We ran PBEsol on bismuth oxyfluoride in R-3m (-2.4% (0001) biaxial strain) and found that its strain along the (0001) plane normal is 2.755 %.
We ran PBEsol on CdTiN2 in R-3m (+0.8% biaxial strain in the (0001) plane) and found that its strain along the (0001) plane normal is -0.592 %.
When Ca3Ag3SbPAs in P-6 (+1% biaxial strain in the (0001) plane) is calculated with PBEsol, the strain along the (0001) plane normal is -0.781 %.
When Nb4C2PS in P-6m2 (+2.4% biaxial strain in the (0001) plane) is calculated with PBE, the strain along the (0001) plane normal is -2.123 %.